Calculated properties

C7H4BrNO [P21], at 2 GPa; GW (G0W0@PBEsol); calculated E_gap: 4.59 eV